First-principles data

With DFT (LDA), we obtain for Ga4TeSe3 (space group P3m1) a formation energy of -0.5 eV/atom.